Simulation summary

Crystal; Case; Method; Remark; Result
dehydrated a-SiO₂ surface carrying free OH groups (1.4 per nm²) alongside strained, exposed Si atoms; "F atom (in BF2; bonded to B; one of 2 alike) of reacted BF3 (split into BF2 (on O) and F (on Si)), surface coverage 0.69 nm⁻²"; PBEsol ΔSCF on r2SCAN+rVV10 geometries; "its lab check passed, but had no case like this; one small patch, and a learned potential made the glass; the surface is metastable, as it has a lower form; other products may be lower"; F 1s XPS binding energy referred to the vacuum level of the surface before adsorption and calibrated to a single measured peak 693.33 eV
bare, unpassivated amorphous InGaZnO₄; F atom (bonded to Xe, and to In of the surface) of intact adsorbed XeF2, surface coverage 0.86 nm⁻²; PBEsol ΔSCF on r2SCAN+rVV10 geometries; "its lab check passed, but had no case like this; one small patch, and a learned potential made the glass; at best metastable, as a reacted form is lower; less sure, as electrons probably drifted into a level that the hole pulls down"; F 1s XPS binding energy referred to the vacuum level of the surface before adsorption and calibrated to a single measured peak 690.86 eV
pristine RuAl(110); F atom (bonded to Ti) of intact adsorbed TiF4, surface coverage 1.00 nm⁻²; r2SCAN ΔSCF on r2SCAN+rVV10 geometries; its lab check passed, but had no case like this; F 1s BE (vs. EF, one-point calibration to experiment) 683.94 eV
fluorinated α-Al₂O₃(0001) (15.3 bridging F/nm²); "surface F atom (bonded to N of the adsorbate; 1.5 Å above the adsorbate-free surface's top heavy atom) beside reacted NH (turned into FHN (with F from the slab, on Al)), surface coverage 0.73 nm⁻²"; r2SCAN ΔSCF on r2SCAN+rVV10 geometries; "its lab check passed, but had no case like this; other products may be lower"; F 1s XPS binding energy referred to the vacuum level of the surface before adsorption and calibrated to a single measured peak 692.55 eV
Ru(0001), with a quarter layer of O in hcp hollows (2×2); F atom (bonded to Ru of the surface) of reacted NF3 (split into FN (on Ru) and 2 × F (on Ru)), coverage 0.99 per nm²; r2SCAN ΔSCF on r2SCAN+rVV10 geometries; "its lab check passed, but had no case like this; other products may be lower"; F 1s BE (vs. EF, one-point calibration to experiment) 681.93 eV
bare monoclinic HfO2(-111); "F atom (bonded to Hf of the surface; accepting an H bond from O) of reacted HF (split into F (on Hf) and H (on O)), coverage 0.76 per nm²"; PBEsol ΔSCF on r2SCAN+rVV10 geometries; "its lab check passed, but had no case like this; other products may be lower"; F 1s XPS binding energy referred to the vacuum level of the surface before adsorption and calibrated to a single measured peak 689.23 eV
bare Si(100) in the p(2×2) buckled-dimer reconstruction; "F atom (in C2F3O2; bonded to C; one of 3 alike) of reacted CF3COOH (split into C2F3O2 (on Si) and H (on Si)), surface coverage 0.85 nm⁻²"; PBEsol ΔSCF on r2SCAN+rVV10 geometries; other products may be lower; F 1s XPS binding energy referred to the vacuum level of the surface before adsorption and calibrated to a single measured peak 692.43 eV
bare (0001) β-Si₃N₄; "F atom (in F4W; bonded to W, and to Si of the surface) of reacted WF6 (split into F4W (on N and Si) and 2 × F (on Si)), surface coverage 0.67 nm⁻²"; PBEsol ΔSCF on r2SCAN+rVV10 geometries; "its lab check passed, but had no case like this; the surface is metastable, as it has a lower form; other products may be lower"; F 1s XPS binding energy referred to the vacuum level of the surface before adsorption and calibrated to a single measured peak 693.29 eV
amorphous Si2N2O with 1.7 NH2, 3.4 OH and 3.4 NH per nm²; "F atom (in C5HF6O2, which has no bond to the surface; bonded to C; one of 6 alike) of reacted hexafluoroacetylacetone (enol) (split into C5HF6O2 (with no bond to the surface) and H (on N)), surface coverage 0.85 nm⁻²"; r2SCAN ΔSCF on r2SCAN+rVV10 geometries; "its lab check passed, but had no case like this; one small patch, and a learned potential made the glass; the surface is metastable, as it has a lower form; other products may be lower"; F 1s XPS binding energy referred to the vacuum level of the surface before adsorption and calibrated to a single measured peak 692.52 eV
bare Mo(110); F atom (bonded to Si) of intact adsorbed SiF4, coverage 0.89 per nm²; r2SCAN ΔSCF on r2SCAN+rVV10 geometries; "its lab check passed, but had no case like this; at best metastable, as a reacted form is lower"; F 1s BE (vs. EF, one-point calibration to experiment) 685.93 eV
clean W(110); "F atom (bonded to 3 W of the surface; one of 2 alike) of reacted NF3 (split into N (on W) and 3 × F (on W)), surface coverage 0.88 nm⁻²"; RPBE ΔSCF on r2SCAN+rVV10 geometries; "its lab check passed, but had no case like this; other products may be lower"; F 1s BE (vs. EF, one-point calibration to experiment) 684.98 eV
AlN(101̄0) with coadsorbed NH₂ and H, one on each first-layer Al and N atom, respectively; "F atom (in F5W; bonded to W; accepting 2 H bonds from N; one of 4 alike) of the adsorbed product of the step N-H* + WF6 → N-WF5* + HF, surface coverage 1.08 nm⁻²"; r2SCAN ΔSCF on r2SCAN+rVV10 geometries; "its lab check passed, but had no case like this; the product may have lower forms"; F 1s XPS binding energy referred to the vacuum level of the surface before adsorption and calibrated to a single measured peak 688.71 eV